Computed values

r2SCANh gives Ga15IrO40Sn7Ti (space group P1, triclinic) a computed E_g (with SOC) of 1.62 eV and a formation energy with respect to competing phases of 93 meV per atom.

r2SCANh gives lutetium silver tantalum oxide (Lu12AgTa3O28) (space group P2, monoclinic) a computed E_g (with SOC) of 1.32 eV, a density of 9.58 g/cm^3 and a formation energy with respect to competing phases of 52 meV per atom.

HSE06+D3 predicts that AlAs8Cs8Ga3Li4 (space group C2, monoclinic) has a computed E_g (with SOC) of 1.72 eV, a density of 4.97 g/cm^3 and a formation energy with respect to competing phases of 0 meV per atom.

HSE06 gives CaIn3Na3O9Sr2 (space group C2, monoclinic) a computed E_g (with SOC) of 3.98 eV.